DFT results

InGaTe2 in P63mc, sheet, 3 layers
functional: PET-OMat-S+D3(BJ) (machine-learned potential)
cleavage energy: 0.3 J/m²